Calculated properties

P vacancy near the HfO$_2$/In-terminated InP(001) interface, 2.0 Å into the InP from interface 2, the lower cation-terminated (001) face of InP against HfO2, at a site bonded to 4 In / r2SCAN (remark: one site in one model; one charge is only metastable; the defect moves or rebonds away from this site; includes a wider rearrangement of the stack; not converged with the cell's size; the same calculation in HSE06 missed its lab check) / transition level above valence band of InP (-1/-3): 1.38 eV / transition level above valence band of InP (-3/-4): 1.91 eV
In vacancy near the interface of Al$_2$O$_3$ on In-terminated InP(001), 3.5 Å from interface 1 toward the InP bulk, top cation-terminated (001) InP/Al$_2$O$_3$ boundary, bonds to 4 P / r2SCAN (remark: one site in one model; a metastable level in HSE06; the same calculation in HSE06 missed its lab check) / transition level above valence band of InP (-2/-3): 0.85 eV
interstitial H near the pseudomorphic In$_{0.5}$Ga$_{0.5}$As/InP(001) interface, 8.9 Å into In$_{0.5}$Ga$_{0.5}$As from interface 1, bonded to 1 As in charge state +1 and to 1 Ga in charge state -1 / HSE06 (remark: one site in one model; one charge is only metastable; this method missed its lab check) / transition level above valence band of InP (+1/-1): 1.22 eV / transition level below conduction band of InP (+1/-1): 0.10 eV